{"compound": "Al2Ga2Mg", "space_group": "I4/mmm", "method": "MACE-MPA-0 (machine-learned potential)", "minimum optical phonon frequency ω_min at the Γ point (imaginary modes negative) [cm^-1]": 66.35}
{"compound": "AlSe", "space_group": "P63/mmc", "method": "mTASK", "electronic DOS in a window of about ±0.2 eV centered on the Fermi energy [states/eV per atom]": 0.332, "average Fermi velocity [10⁵ m/s]": 5.719}
{"compound": "TaBiSr2O6", "space_group": "Fm-3m", "method": "G0W0+BSE", "n_BSE(589 nm)": 2.359}
{"compound": "post-perovskite magnesium metasilicate", "system": "-1% uniaxial strain along [010]", "method": "rigid-ion Morse (force field)", "elastic strain energy [meV/atom]": 0.947, "uniaxial stress σ (positive in tension) [GPa]": -3.528}